Calculated properties

transition-state theory on r2SCAN+rVV10 predicts that the reaction Si-H + NH3 → Si-NH2 + H2 of one molecule with one Si-H bond in hydrogenated a-SiCN containing 39 atom % H (Si<sub>36</sub>N<sub>22</sub>C<sub>28</sub>H<sub>54</sub> supercell) (one 1.5 Å bond chosen for a low-energy saddle point, first coordination shell 2 H + 1 N + 1 C around the attacked Si and 1 Si around the leaving H) (remark: not checked against measurements; the glass is a bond-switching model; the highest of 2 saddles; no tunnelling or back reaction) has a log10(A/s⁻¹) at 900 °C (ZPE term included in A) of 10.3.
transition-state theory on r2SCAN+rVV10 predicts that the reaction Si-H + H2O → Si-OH + H2 of one molecule with one Si-H bond in hydrogenated a-SiCN containing 21 atom % H (Si<sub>46</sub>N<sub>32</sub>C<sub>26</sub>H<sub>28</sub> supercell) (one 1.49 Å bond chosen for a low-energy saddle point, first coordination shell 1 H + 1 N + 2 C around the attacked Si and 1 Si around the leaving H) (remark: not checked against measurements; the glass is a bond-switching model; other bonds change too; no tunnelling or back reaction) has a log10(A/s⁻¹) at 25 °C (ZPE term included in A) of 12.5, a log10(A/s⁻¹) at 400 °C (ZPE term included in A) of 12.2 and a log10(A/s⁻¹) at 900 °C (ZPE term included in A) of 12.1.
transition-state theory on r2SCAN+rVV10 gives the reaction Si-H + H2O → Si-OH + H2 of one molecule with one Si-H bond in hydrogenated amorphous silicon carbide (SiC:H) with 42% H (modelled as Si40C44H60) (at one 1.49 Å bond picked for a low transition state, with the attacked Si bonded to H at 1.49, C at 1.85, C at 1.93 and C at 1.97 Å, and the leaving H to 1 Si) (remark: not checked against measurements; the glass is a bond-switching model; no tunnelling or back reaction) a log10(A/s⁻¹) at 25 °C (ZPE term included in A) of 14.3, a common logarithm of the rate constant in s⁻¹ at T = 400 °C, given a molecule neighboring the bond of 2.3, a log10(r/s⁻¹) for the per-bond rate r at 400 °C and an equilibrium gas pressure of 1 bar of -3.2, a log10(A/s⁻¹) at 400 °C (ZPE term included in A) of 13.1, a common logarithm of the rate constant in s⁻¹ at T = 900 °C, given a molecule neighboring the bond of 6.5 and a log10(r/s⁻¹) for the per-bond rate r at 900 °C and an equilibrium gas pressure of 1 bar of 0.6.
transition-state theory on r2SCAN+rVV10 predicts that the reaction Si-C + H2 → Si-H + H-C of one molecule with one Si-C bond in Si<sub>42</sub>C<sub>10</sub>O<sub>64</sub> model of amorphous silicon oxycarbide containing 9 at.% carbon and no hydrogen (one representative site: d(Si–C) = 1.92 Å, attacked Si neighbors 2 O + 2 C, leaving C neighbors 4 Si, ∠Si–C–Si = 100°, 110°, 113° from this bond) (remark: not checked against measurements; the glass is a bond-switching model; other bonds change too; no tunnelling or back reaction) has a log10(A/s⁻¹) at 25 °C (ZPE term included in A) of 14.0, a common logarithm of the rate constant in s⁻¹ at T = 400 °C, given a molecule neighboring the bond of 1.6, a log10(r/s⁻¹) for the per-bond rate r at 400 °C and an equilibrium gas pressure of 1 bar of -16.9, a log10(A/s⁻¹) at 400 °C (ZPE term included in A) of 13.4, a common logarithm of the rate constant in s⁻¹ at T = 900 °C, given a molecule neighboring the bond of 6.4 and a log10(r/s⁻¹) for the per-bond rate r at 900 °C and an equilibrium gas pressure of 1 bar of -7.0.
transition-state theory on r2SCAN+rVV10 predicts that the reaction Si-Si + H2O → Si-OH + H-Si of one molecule with one Si-Si bond in Si<sub>52</sub>N<sub>56</sub>H<sub>16</sub> model of Si-rich a-SiN:H with 13% hydrogen content (attack on Si bonded to 3 N and 1 Si at one representative 2.58 Å bond, displacing Si bonded to 3 N and 1 Si at 100°, 117° and 123° to the breaking bond) (remark: not checked against measurements; the glass is a bond-switching model; other bonds change too; the highest of 2 saddles; no tunnelling or back reaction) has a log10(A/s⁻¹) at 900 °C (ZPE term included in A) of 13.9.
transition-state theory on r2SCAN+rVV10 gives the reaction Si-C + HF → Si-F + H-C of one molecule with one Si-C bond in amorphous SiOCN with 11% H (modelled as Si40O40N18C10H14) (at one 1.84 Å bond picked as typical, with the attacked Si bonded to 1 O and 3 C, and the leaving C to 2 H and 2 Si at angles of 105°, 109° and 114° to the bond) (remark: not checked against measurements; the glass is a bond-switching model; no tunnelling or back reaction) a log10(A/s⁻¹) at 25 °C (ZPE term included in A) of 15.3, a common logarithm of the rate constant in s⁻¹ at T = 400 °C, given a molecule neighboring the bond of 6.5, a log10(r/s⁻¹) for the per-bond rate r at 400 °C and an equilibrium gas pressure of 1 bar of -5.7, a log10(A/s⁻¹) at 400 °C (ZPE term included in A) of 14.1, a common logarithm of the rate constant in s⁻¹ at T = 900 °C, given a molecule neighboring the bond of 9.4 and a log10(r/s⁻¹) for the per-bond rate r at 900 °C and an equilibrium gas pressure of 1 bar of -0.8.
transition-state theory on r2SCAN+rVV10 predicts that the reaction Si-H + H2 → Si-H + H2 of one molecule with one Si-H bond in amorphous hydrogenated silicon with 10 at.% hydrogen content (simulated as H<sub>12</sub>Si<sub>108</sub>) (for a typical Si–H bond of 1.5 Å, d(Si–H) = 1.50 Å and d(Si–Si) = 2.33, 2.35, 2.48 Å at the attacked Si, departing H coordinated to 1 Si) (remark: not checked against measurements; a learned potential made the glass; other bonds change too; no tunnelling or back reaction) has a log10(A/s⁻¹) at 25 °C (ZPE term included in A) of 13.1, a common logarithm of the rate constant in s⁻¹ at T = 400 °C, given a molecule neighboring the bond of -4.5, a log10(A/s⁻¹) at 400 °C (ZPE term included in A) of 12.4, a common logarithm of the rate constant in s⁻¹ at T = 900 °C, given a molecule neighboring the bond of 2.4 and a log10(A/s⁻¹) at 900 °C (ZPE term included in A) of 12.0.
transition-state theory on r2SCAN+rVV10 predicts that the reaction Si-O + HF → Si-F + H-O of one molecule with one Si-O bond in methyl-terminated OSG (SiCOH) with Me/Si ≈ 0.67 (Si<sub>27</sub>C<sub>18</sub>O<sub>45</sub>H<sub>54</sub> cell) (one typical bond, r = 1.61 Å, θ(Si–O–Si) = 145°, nearest neighbors of attacked Si: 4 O, of leaving O: 2 Si) (remark: not checked against measurements; the glass is a bond-switching model; the highest of 2 saddles; no tunnelling or back reaction) has a log10(A/s⁻¹) at 900 °C (ZPE term included in A) of 11.7.
transition-state theory on r2SCAN+rVV10 predicts that the reaction Si-N + HF → Si-F + H-N of one molecule with one Si-N bond in Si<sub>4</sub>O<sub>5</sub>N<sub>2</sub> in non-crystalline form (single site chosen for a low-energy transition state: bond length 1.62 Å, Si under attack with 3 N and 1 O neighbors, departing N with 2 Si neighbors and a bond angle of 142°) (remark: not checked against measurements; a learned potential made the glass; the highest of 3 saddles; rough, as the saddle's unstable mode wasn't resolved; the attacked bond doesn't fully break; a higher saddle may lie on the way; no tunnelling or back reaction) has a log10(A/s⁻¹) at 25 °C (ZPE term included in A) of 13.3, a common logarithm of the rate constant in s⁻¹ at T = 400 °C, given a molecule neighboring the bond of 10.2, a log10(r/s⁻¹) for the per-bond rate r at 400 °C and an equilibrium gas pressure of 1 bar of 7.4, a log10(A/s⁻¹) at 400 °C (ZPE term included in A) of 12.5, a common logarithm of the rate constant in s⁻¹ at T = 900 °C, given a molecule neighboring the bond of 10.9 and a log10(r/s⁻¹) for the per-bond rate r at 900 °C and an equilibrium gas pressure of 1 bar of 6.5.
transition-state theory on r2SCAN+rVV10 predicts that the reaction Si-O + HF → Si-F + H-O of one molecule with one Si-O bond in Si<sub>40</sub>O<sub>70</sub> model of amorphous SiOₓ with x = 1.75 (one typical bond, r = 1.62 Å, θ(Si–O–Si) = 125°, nearest neighbors of attacked Si: 4 O, of leaving O: 2 Si) (remark: not checked against measurements; the glass is a bond-switching model; the attacked bond doesn't fully break; no tunnelling or back reaction) has a log10(A/s⁻¹) at 25 °C (ZPE term included in A) of 13.0, a common logarithm of the rate constant in s⁻¹ at T = 400 °C, given a molecule neighboring the bond of 2.4, a log10(r/s⁻¹) for the per-bond rate r at 400 °C and an equilibrium gas pressure of 1 bar of -0.8, a log10(A/s⁻¹) at 400 °C (ZPE term included in A) of 12.2, a common logarithm of the rate constant in s⁻¹ at T = 900 °C, given a molecule neighboring the bond of 6.3 and a log10(r/s⁻¹) for the per-bond rate r at 900 °C and an equilibrium gas pressure of 1 bar of 1.9.
transition-state theory on r2SCAN+rVV10 predicts that the reaction Si-O + HF → Si-F + H-O of one molecule with one Si-O bond in OSG (SiCOH) with one methyl group per three Si atoms (modeled as Si<sub>30</sub>C<sub>10</sub>O<sub>55</sub>H<sub>30</sub>) (one typical bond, r = 1.62 Å, θ(Si–O–Si) = 132°, nearest neighbors of attacked Si: 4 O, of leaving O: 2 Si) (remark: not checked against measurements; the glass is a bond-switching model; the highest of 2 saddles; no tunnelling or back reaction) has a log10(A/s⁻¹) at 25 °C (ZPE term included in A) of 12.5, a common logarithm of the rate constant in s⁻¹ at T = 400 °C, given a molecule neighboring the bond of 1.0, a log10(r/s⁻¹) for the per-bond rate r at 400 °C and an equilibrium gas pressure of 1 bar of -2.2, a log10(A/s⁻¹) at 400 °C (ZPE term included in A) of 11.9, a common logarithm of the rate constant in s⁻¹ at T = 900 °C, given a molecule neighboring the bond of 5.4 and a log10(r/s⁻¹) for the per-bond rate r at 900 °C and an equilibrium gas pressure of 1 bar of 1.0.
transition-state theory on r2SCAN+rVV10 gives the reaction Nb-O + H2O → Nb-OH + H-O of one molecule with one Nb-O bond in Nb<sub>2</sub>O<sub>5</sub> in non-crystalline form (one typical bond, r = 1.91 Å, θ(Nb–O–Nb) = 151°, nearest neighbors of attacked Nb: 5 O, of leaving O: 2 Nb) (remark: not checked against measurements; a learned potential made the glass; other bonds change too; includes the molecule's move from another atom, where it may react more easily; the attacked bond doesn't fully break; no tunnelling or back reaction) a log10(A/s⁻¹) at 25 °C (ZPE term included in A) of 14.1, a log10(A/s⁻¹) at 400 °C (ZPE term included in A) of 13.4 and a log10(A/s⁻¹) at 900 °C (ZPE term included in A) of 13.1.
transition-state theory on r2SCAN+rVV10 gives the reaction Hf-O + H2O → Hf-OH + H-O of one molecule with one Hf-O bond in HfSiO<sub>4</sub> in non-crystalline form (at one typical 1.98 Å bond of the attacked HfO6 unit, leaving O attached to 1 Si and 1 Hf, its other bond at 134° to this one) (remark: not checked against measurements; a learned potential made the glass; other bonds change too; includes the molecule's move from another atom, where it may react more easily; the attacked bond doesn't fully break; no tunnelling or back reaction) a log10(A/s⁻¹) at 25 °C (ZPE term included in A) of 13.0, a log10(A/s⁻¹) at 400 °C (ZPE term included in A) of 12.9 and a log10(A/s⁻¹) at 900 °C (ZPE term included in A) of 12.9.
transition-state theory on r2SCAN+rVV10 predicts that the reaction Si-O + H2O → Si-OH + H-O of one molecule with one Si-O bond in Y<sub>2</sub>Si<sub>2</sub>O<sub>7</sub> in non-crystalline form (attack on Si with 4 O ligands, at one bond of length 1.62 Å selected for a low TS, leaving O attached to 1 Si and 2 Y at 94° and 126° relative to the bond) (remark: not checked against measurements; a learned potential made the glass; other bonds change too; includes the molecule's move from another atom, where it may react more easily; the attacked bond doesn't fully break; no tunnelling or back reaction) has a log10(A/s⁻¹) at 25 °C (ZPE term included in A) of 12.8, a log10(A/s⁻¹) at 400 °C (ZPE term included in A) of 12.8 and a log10(A/s⁻¹) at 900 °C (ZPE term included in A) of 12.8.
transition-state theory on r2SCAN+rVV10 gives the reaction Si-O + NH3 → Si-NH2 + H-O of one molecule with one Si-O bond in low-k organosilicate glass (SiCOH) with a 1:1 CH3:Si ratio (Si<sub>22</sub>C<sub>22</sub>O<sub>33</sub>H<sub>66</sub> supercell) (single site chosen for a low-energy transition state: bond length 1.63 Å, Si under attack with 3 O and 1 C neighbors, departing O with 2 Si neighbors and a bond angle of 140°) (remark: not checked against measurements; the glass is a bond-switching model; other bonds change too; rough, as the saddle's unstable mode wasn't resolved; no tunnelling or back reaction) a log10(A/s⁻¹) at 900 °C (ZPE term included in A) of 12.3.
transition-state theory on r2SCAN+rVV10 gives the reaction B-O + NH3 → B-NH2 + H-O of one molecule with one B-O bond in boron-doped amorphous silica (4 B per 15 Si, Si<sub>30</sub>B<sub>8</sub>O<sub>72</sub> supercell) (attack on B with 3 O ligands, at one bond of length 1.37 Å selected for a low TS, leaving O attached to 1 B and 1 Si at 124° relative to the bond) (remark: not checked against measurements; the glass is a bond-switching model; no tunnelling or back reaction) a log10(A/s⁻¹) at 25 °C (ZPE term included in A) of 14.8, a common logarithm of the rate constant in s⁻¹ at T = 400 °C, given a molecule neighboring the bond of 3.7, a log10(r/s⁻¹) for the per-bond rate r at 400 °C and an equilibrium gas pressure of 1 bar of 2.4, a log10(A/s⁻¹) at 400 °C (ZPE term included in A) of 13.7, a common logarithm of the rate constant in s⁻¹ at T = 900 °C, given a molecule neighboring the bond of 7.7 and a log10(r/s⁻¹) for the per-bond rate r at 900 °C and an equilibrium gas pressure of 1 bar of 3.5.
transition-state theory on r2SCAN+rVV10 gives the reaction B-N + H2 → B-H + H-N of one molecule with one B-N bond in sp²-bonded amorphous BN (one bond selected for low TS and product energies, r = 1.51 Å, CN(attacked B) = 3 N, CN(leaving N) = 3 B, angles to the bond at the leaving atom 105° and 135°) (remark: not checked against measurements; the glass is a bond-switching model; the highest of 3 saddles; no tunnelling or back reaction) a log10(A/s⁻¹) at 900 °C (ZPE term included in A) of 12.7.
transition-state theory on r2SCAN+rVV10 predicts that the reaction B-O + H2 → B-H + H-O of one molecule with one B-O bond in borophosphosilicate glass with three B and two P to 14 Si (modelled as Si28B6P4O75) (at one 1.37 Å bond picked for a low transition state, with the attacked B bonded to 3 O, and the leaving O to 1 B and 1 Si at an angle of 129° to the bond) (remark: not checked against measurements; the glass is a bond-switching model; the highest of 2 saddles; no tunnelling or back reaction) has a log10(A/s⁻¹) at 900 °C (ZPE term included in A) of 12.2.
transition-state theory on r2SCAN+rVV10 gives the reaction Si-O + NH3 → Si-NH2 + H-O of one molecule with one Si-O bond in amorphous MgSiO3 (at one 1.56 Å bond picked for a low transition state and for a low product, with the attacked Si bonded to 4 O, and the leaving O to 1 Si and 1 Mg at an angle of 135° to the bond) (remark: not checked against measurements; a learned potential made the glass; other bonds change too; includes the molecule's move from another atom, where it may react more easily; the attacked bond doesn't fully break; a higher saddle may lie on the way; no tunnelling or back reaction) a log10(A/s⁻¹) at 25 °C (ZPE term included in A) of 13.5, a log10(A/s⁻¹) at 400 °C (ZPE term included in A) of 12.9 and a log10(A/s⁻¹) at 900 °C (ZPE term included in A) of 12.8.
transition-state theory on r2SCAN+rVV10 gives the reaction Ti-O + H2O → Ti-OH + H-O of one molecule with one Ti-O bond in TiO<sub>2</sub> in non-crystalline form (a single typical 1.92 Å bond between the attacked Ti (bound to 6 O) and the leaving O (bound to 3 Ti, angles to the bond 97° and 155°)) (remark: not checked against measurements; a learned potential made the glass; other bonds change too; rough, as the saddle's unstable mode wasn't resolved; the attacked bond doesn't fully break; a higher saddle may lie on the way; no tunnelling or back reaction) a log10(A/s⁻¹) at 25 °C (ZPE term included in A) of 13.5, a log10(A/s⁻¹) at 400 °C (ZPE term included in A) of 13.3 and a log10(A/s⁻¹) at 900 °C (ZPE term included in A) of 13.3.
transition-state theory on r2SCAN+rVV10 gives the reaction Si-Si + H2O → Si-OH + H-Si of one molecule with one Si-Si bond in Si<sub>44</sub>O<sub>66</sub> model of amorphous SiOₓ with x = 1.5 (at one 2.42 Å bond picked for a low transition state and for a low product, with the attacked Si bonded to 2 O and 2 Si, and the leaving Si to 2 O and 2 Si at angles of 102°, 111° and 117° to the bond) (remark: not checked against measurements; the glass is a bond-switching model; no tunnelling or back reaction) a log10(A/s⁻¹) at 900 °C (ZPE term included in A) of 13.1.
transition-state theory on r2SCAN+rVV10 gives the reaction Si-N + H2O → Si-OH + H-N of one molecule with one Si-N bond in amorphous SiBCN with 8% H (modelled as Si28B24N54C8H10) (at one 1.74 Å bond picked as typical, with the attacked Si bonded to 4 N, and the leaving N to 1 B and 2 Si at angles of 116° and 121° to the bond) (remark: not checked against measurements; the glass is a bond-switching model; other bonds change too; the attacked bond doesn't fully break; no tunnelling or back reaction) a log10(A/s⁻¹) at 25 °C (ZPE term included in A) of 14.8, a log10(A/s⁻¹) at 400 °C (ZPE term included in A) of 13.8 and a log10(A/s⁻¹) at 900 °C (ZPE term included in A) of 13.6.
transition-state theory on r2SCAN+rVV10 gives the reaction Si-O + NH3 → Si-NH2 + H-O of one molecule with one Si-O bond in fluorinated silica glass (SiOF) at 7 at.% F (simulated as Si<sub>36</sub>F<sub>8</sub>O<sub>68</sub>) (one typical bond, r = 1.62 Å, θ(Si–O–Si) = 141°, nearest neighbors of attacked Si: 4 O, of leaving O: 2 Si) (remark: not checked against measurements; the glass is a bond-switching model; no tunnelling or back reaction) a log10(A/s⁻¹) at 25 °C (ZPE term included in A) of 10.8, a common logarithm of the rate constant in s⁻¹ at T = 400 °C, given a molecule neighboring the bond of -3.7, a log10(r/s⁻¹) for the per-bond rate r at 400 °C and an equilibrium gas pressure of 1 bar of -6.7, a log10(A/s⁻¹) at 400 °C (ZPE term included in A) of 10.6, a common logarithm of the rate constant in s⁻¹ at T = 900 °C, given a molecule neighboring the bond of 2.3 and a log10(r/s⁻¹) for the per-bond rate r at 900 °C and an equilibrium gas pressure of 1 bar of -1.7.
transition-state theory on r2SCAN+rVV10 gives the reaction Si-O + HF → Si-F + H-O of one molecule with one Si-O bond in Si<sub>2</sub>N<sub>2</sub>O in non-crystalline form (for one representative 1.64 Å Si–O bond, attacked Si coordinated by 1 O and 3 N, leaving O by 2 Si, Si–O–Si angle 122°) (remark: not checked against measurements; a learned potential made the glass; other bonds change too; the highest of 2 saddles; the attacked bond doesn't fully break; a higher saddle may lie on the way; no tunnelling or back reaction) a log10(A/s⁻¹) at 900 °C (ZPE term included in A) of 12.4.
transition-state theory on r2SCAN+rVV10 gives the reaction Si-O + CH3OH → Si-OCH3 + H-O of one molecule with one Si-O bond in amorphous SiO2 (at one 1.64 Å bond picked for a low transition state, with the attacked Si bonded to 4 O, and the leaving O to 2 Si at an angle of 128° to the bond) (remark: not checked against measurements; a learned potential made the glass; no tunnelling or back reaction) a log10(A/s⁻¹) at 25 °C (ZPE term included in A) of 14.4, a common logarithm of the rate constant in s⁻¹ at T = 400 °C, given a molecule neighboring the bond of 9.7, a log10(r/s⁻¹) for the per-bond rate r at 400 °C and an equilibrium gas pressure of 1 bar of 2.9, a log10(A/s⁻¹) at 400 °C (ZPE term included in A) of 13.5, a common logarithm of the rate constant in s⁻¹ at T = 900 °C, given a molecule neighboring the bond of 11.1 and a log10(r/s⁻¹) for the per-bond rate r at 900 °C and an equilibrium gas pressure of 1 bar of 3.7.
transition-state theory on r2SCAN+rVV10 predicts that the reaction P-O + HF → P-F + H-O of one molecule with one P-O bond in phosphosilicate glass with one P to eight Si (modelled as Si32P4O74) (at one 1.56 Å bond picked as typical, with the attacked P bonded to 4 O, and the leaving O to 1 P and 1 Si at an angle of 143° to the bond) (remark: not checked against measurements; the glass is a bond-switching model; other bonds change too; the highest of 3 saddles; the H passes by way of another atom; a higher saddle may lie on the way; no tunnelling or back reaction) has a log10(A/s⁻¹) at 900 °C (ZPE term included in A) of 11.8.
transition-state theory on r2SCAN+rVV10 predicts that the reaction Si-OH + H2 → Si-H + H2O of one molecule with one Si-OH bond in amorphous SiO2 with one OH group to six Si (modelled as Si36O75H6) (at one 1.6 Å bond picked for a low product, with the attacked Si bonded to 4 O, and the leaving O to 1 H and 1 Si at an angle of 118° to the bond) (remark: not checked against measurements; the glass is a bond-switching model; the highest of 2 saddles; no tunnelling or back reaction) has a log10(A/s⁻¹) at 900 °C (ZPE term included in A) of 8.4.
transition-state theory on r2SCAN+rVV10 predicts that the reaction Ge-O + H2O → Ge-OH + H-O of one molecule with one Ge-O bond in GeO<sub>2</sub> in non-crystalline form (one typical bond, r = 1.75 Å, θ(Ge–O–Ge) = 132°, nearest neighbors of attacked Ge: 4 O, of leaving O: 2 Ge) (remark: not checked against measurements; a learned potential made the glass; other bonds change too; the attacked bond doesn't fully break; no tunnelling or back reaction) has a log10(A/s⁻¹) at 25 °C (ZPE term included in A) of 14.7, a common logarithm of the rate constant in s⁻¹ at T = 400 °C, given a molecule neighboring the bond of 3.9, a log10(r/s⁻¹) for the per-bond rate r at 400 °C and an equilibrium gas pressure of 1 bar of 0.4, a log10(A/s⁻¹) at 400 °C (ZPE term included in A) of 13.6, a common logarithm of the rate constant in s⁻¹ at T = 900 °C, given a molecule neighboring the bond of 7.7 and a log10(r/s⁻¹) for the per-bond rate r at 900 °C and an equilibrium gas pressure of 1 bar of 2.6.
transition-state theory on r2SCAN+rVV10 gives the reaction Si-O + H2O → Si-OH + H-O of one molecule with one Si-O bond in amorphous Hf2Si2O5N2 (at one 1.64 Å bond picked for a low transition state, with the attacked Si bonded to 3 O and 1 N, and the leaving O to 1 Si and 2 Hf at angles of 90° and 138° to the bond) (remark: not checked against measurements; a learned potential made the glass; other bonds change too; includes the molecule's move from another atom, where it may react more easily; the attacked bond doesn't fully break; no tunnelling or back reaction) a log10(A/s⁻¹) at 25 °C (ZPE term included in A) of 14.5, a log10(A/s⁻¹) at 400 °C (ZPE term included in A) of 13.8 and a log10(A/s⁻¹) at 900 °C (ZPE term included in A) of 13.6.
transition-state theory on r2SCAN+rVV10 predicts that the reaction Al-O + NH3 → Al-NH2 + H-O of one molecule with one Al-O bond in amorphous Zr2Al2O7 (at one 1.78 Å bond picked as typical, with the attacked Al bonded to 5 O, and the leaving O to 2 Al and 1 Zr at angles of 95° and 136° to the bond) (remark: not checked against measurements; a learned potential made the glass; other bonds change too; the attacked bond doesn't fully break; no tunnelling or back reaction) has a log10(A/s⁻¹) at 25 °C (ZPE term included in A) of 15.5, a log10(A/s⁻¹) at 400 °C (ZPE term included in A) of 14.2 and a log10(A/s⁻¹) at 900 °C (ZPE term included in A) of 13.9.
transition-state theory on r2SCAN+rVV10 predicts that the reaction Si-O + H2O → Si-OH + H-O of one molecule with one Si-O bond in bridged organosilica glass (SiCOH) with 25% CH<sub>2</sub> and 75% O bridges (simulated as Si<sub>32</sub>C<sub>16</sub>O<sub>48</sub>H<sub>32</sub>) (for one representative 1.63 Å Si–O bond, attacked Si coordinated by 2 O and 2 C, leaving O by 2 Si, Si–O–Si angle 145°) (remark: not checked against measurements; the glass is a bond-switching model; rough, as the saddle's unstable mode wasn't resolved; no tunnelling or back reaction) has a log10(A/s⁻¹) at 900 °C (ZPE term included in A) of 11.2.
transition-state theory on r2SCAN+rVV10 gives the reaction Al-O + H2O → Al-OH + H-O of one molecule with one Al-O bond in amorphous Al2O3 (at one 1.79 Å bond picked as typical, with the attacked Al bonded to 4 O, and the leaving O to 3 Al at angles of 125° and 134° to the bond) (remark: not checked against measurements; a learned potential made the glass; other bonds change too; includes the molecule's move from another atom, where it may react more easily; the attacked bond doesn't fully break; no tunnelling or back reaction) a log10(A/s⁻¹) at 25 °C (ZPE term included in A) of 12.5, a log10(A/s⁻¹) at 400 °C (ZPE term included in A) of 13.0 and a log10(A/s⁻¹) at 900 °C (ZPE term included in A) of 13.2.